RPBE run on a 4-atom Co cluster on bare θ-TaN(0001), ending in Ta, unreacted with the surface (remark: the same calculation in r2SCAN+rVV10 missed its lab check; its magnetic state differs between methods) finished: energy of the heaped or upright form less the flat-lying form = 1.61 eV
HSE06+D3(BJ)//r2SCAN+rVV10 run on 6-atom Al cluster on α-SiO2(101) (cristobalite) with a surface F density of 4.9 nm⁻², adsorbed without reacting with the surface (remark: the same calculation in r2SCAN+rVV10 missed its lab check; rests on an intact structure that is metastable against reacting with the surface; the flat form isn't level) finished: energy of the heaped or upright form less the flat-lying form = -0.80 eV
r2SCAN+rVV10 run on Mg6 cluster on W(110), adsorbed without reacting with the surface (remark: this method missed its lab check; a larger cell may hold a lower, longer shape) finished: energy of the heaped or upright form less the flat-lying form = 1.58 eV
DFT (PBEsol) run on Mo_6 cluster on the clean GaN(10-10) surface, adsorbed without reacting with the surface (remark: the same calculation in r2SCAN+rVV10 missed its lab check; a larger cell may hold a lower, longer shape; the program warned about an electronic state; the flat form isn't level) finished: energy of the heaped or upright form less the flat-lying form = 0.30 eV
r2SCAN+rVV10 run on Ta_6/hydroxylated α-Al2O3(0001) with 15.3 μ-OH per nm², adsorbed without reacting with the surface (remark: this method missed its lab check; may include a change of the surface itself; rests on an intact structure that is metastable against reacting with the surface; the flat form isn't level) finished: energy of the heaped or upright form less the flat-lying form = -3.69 eV
r2SCAN+rVV10 run on Rh_4 cluster on the clean MgO(100) surface, adsorbed without reacting with the surface (remark: this method missed its lab check) finished: energy of the heaped or upright form less the flat-lying form = -0.31 eV
rev-vdW-DF2 run on Sn_5 on graphene, adsorbed without reacting with the surface (remark: the same calculation in r2SCAN+rVV10 missed its lab check) finished: energy of the heaped or upright form less the flat-lying form = -0.86 eV
r2SCAN+rVV10 run on Ni_3 cluster on the clean AlN(10-10) surface, adsorbed without reacting with the surface (remark: this method missed its lab check; the heaped form may be barely stable, or a saddle) finished: energy of the heaped or upright form less the flat-lying form = 0.90 eV
r2SCAN+rVV10 run on adsorbed silver cluster of 4 atoms on clean monoclinic HfO2(-111), adsorbed without reacting with the surface (remark: this method missed its lab check) finished: energy of the heaped or upright form less the flat-lying form = 0.25 eV
DFT (PBEsol) run on a 3-atom Co cluster on monolayer h-BN, unreacted with the surface (remark: the same calculation in r2SCAN+rVV10 missed its lab check) finished: energy of the heaped or upright form less the flat-lying form = -0.04 eV
RPBE run on a 6-atom W cluster on Ag(111), unreacted with the surface (remark: the same calculation in r2SCAN+rVV10 missed its lab check; rests on an intact structure that is metastable against reacting with the surface) finished: energy of the heaped or upright form less the flat-lying form = -1.41 eV
r2SCAN+rVV10 run on a 2-atom Ir cluster on bare TaC(100), unreacted with the surface (remark: this method missed its lab check) finished: energy of the heaped or upright form less the flat-lying form = 2.73 eV
DFT (PBEsol) run on Rh_3 on single-layer MoSe2, adsorbed without reacting with the surface (remark: the same calculation in r2SCAN+rVV10 missed its lab check; rests on an intact structure that is metastable against reacting with the surface) finished: energy of the heaped or upright form less the flat-lying form = 0.47 eV
DFT (PBEsol) run on Pt4 cluster on Ru(0001), adsorbed without reacting with the surface (remark: the same calculation in r2SCAN+rVV10 missed its lab check; a larger cell may hold a lower, longer shape) finished: energy of the heaped or upright form less the flat-lying form = 1.14 eV
DFT (PBEsol) run on a 3-atom Al cluster on bare β-Si3N4(0001), unreacted with the surface (remark: the same calculation in r2SCAN+rVV10 missed its lab check; the surface is metastable, as it has a lower form) finished: energy of the heaped or upright form less the flat-lying form = 2.70 eV
rev-vdW-DF2 run on a 6-atom Au cluster on bare Ge(100), with buckled dimers (p(2×2)), unreacted with the surface (remark: the same calculation in r2SCAN+rVV10 missed its lab check; rests on an intact structure that is metastable against reacting with the surface) finished: energy of the heaped or upright form less the flat-lying form = 0.70 eV
HSE06+D3(BJ)//r2SCAN+rVV10 run on Ta_4 on single-layer MoS2, adsorbed without reacting with the surface (remark: the same calculation in r2SCAN+rVV10 missed its lab check; rests on an intact structure that is metastable against reacting with the surface) finished: energy of the heaped or upright form less the flat-lying form = -1.44 eV
DFT (PBEsol) run on Au_4/Si(100)-p(2×2), clean, asymmetric dimers, adsorbed without reacting with the surface (remark: the same calculation in r2SCAN+rVV10 missed its lab check; may include a change of the surface itself; rests on an intact structure that is metastable against reacting with the surface) finished: energy of the heaped or upright form less the flat-lying form = 1.02 eV
DFT (PBEsol) run on a 6-atom Cu cluster on TiN(111), with a full layer of O in the places of the next N, unreacted with the surface (remark: the same calculation in r2SCAN+rVV10 missed its lab check; an idealized termination; the flat form isn't level) finished: energy of the heaped or upright form less the flat-lying form = -1.09 eV
RPBE run on Pt4 cluster on Cu(111), adsorbed without reacting with the surface (remark: the same calculation in r2SCAN+rVV10 missed its lab check; a larger cell may hold a lower, longer shape; the heaped form may be barely stable, or a saddle) finished: energy of the heaped or upright form less the flat-lying form = 0.98 eV
DFT (PBEsol) run on Ta_2 on single-layer WS2, adsorbed without reacting with the surface (remark: the same calculation in r2SCAN+rVV10 missed its lab check; a much lower form may have been missed; rests on an intact structure that is metastable against reacting with the surface; the heaped form may be barely stable, or a saddle) finished: energy of the heaped or upright form less the flat-lying form = 1.35 eV
HSE06+D3(BJ)//r2SCAN+rVV10 run on Pt_n cluster (n = 6) on a clean wurtzite ZnO(10-10) slab, adsorbed without reacting with the surface (remark: the same calculation in r2SCAN+rVV10 missed its lab check; rests on an intact structure that is metastable against reacting with the surface; the program warned about an electronic state) finished: energy of the heaped or upright form less the flat-lying form = -0.65 eV
r2SCAN+rVV10 run on supported Ti_3 cluster on 1L HfS2 (1T polytype), adsorbed without reacting with the surface (remark: this method missed its lab check) finished: energy of the heaped or upright form less the flat-lying form = 2.59 eV
r2SCAN+rVV10 run on 6-atom iridium cluster on the bare (001) face of β-Mo2N, adsorbed without reacting with the surface (remark: this method missed its lab check; rests on an intact structure that is metastable against reacting with the surface; the slab's magnetism may be an artefact; the flat form isn't level) finished: energy of the heaped or upright form less the flat-lying form = 0.32 eV
DFT (PBEsol) run on adsorbed iridium cluster of 2 atoms on the clean W-terminated WC(0001) surface, adsorbed without reacting with the surface (remark: the same calculation in r2SCAN+rVV10 missed its lab check) finished: energy of the heaped or upright form less the flat-lying form = 4.77 eV
HSE06+D3(BJ)//r2SCAN+rVV10 run on Ag_4 on single-layer WSe2, adsorbed without reacting with the surface (remark: the same calculation in r2SCAN+rVV10 missed its lab check; the flat form may be barely stable, or a saddle) finished: energy of the heaped or upright form less the flat-lying form = -0.08 eV
r2SCAN+rVV10 run on Al6 cluster on Ta(110), adsorbed without reacting with the surface (remark: this method missed its lab check) finished: energy of the heaped or upright form less the flat-lying form = 0.33 eV
DFT (PBEsol) run on Ir5 cluster on Rh(111), adsorbed without reacting with the surface (remark: the same calculation in r2SCAN+rVV10 missed its lab check) finished: energy of the heaped or upright form less the flat-lying form = 0.68 eV
DFT (PBEsol) run on W6 cluster on Ti(0001), adsorbed without reacting with the surface (remark: the same calculation in r2SCAN+rVV10 missed its lab check; rests on an intact structure that is metastable against reacting with the surface; the program warned about an electronic state; the slab's magnetism may be an artefact) finished: energy of the heaped or upright form less the flat-lying form = 0.47 eV
DFT (PBEsol) run on Rh4 cluster on Ir(111), adsorbed without reacting with the surface (remark: the same calculation in r2SCAN+rVV10 missed its lab check; a larger cell may hold a lower, longer shape) finished: energy of the heaped or upright form less the flat-lying form = 1.18 eV
DFT (PBEsol) run on 4-atom Cu cluster on bare Si0.5Ge0.5(100), with buckled dimers (p(2×2)), adsorbed without reacting with the surface (remark: the same calculation in r2SCAN+rVV10 missed its lab check; an atom lies within the surface) finished: energy of the heaped or upright form less the flat-lying form = 0.06 eV
RPBE run on In4 cluster on Co(0001), adsorbed without reacting with the surface (remark: the same calculation in r2SCAN+rVV10 missed its lab check) finished: energy of the heaped or upright form less the flat-lying form = 0.63 eV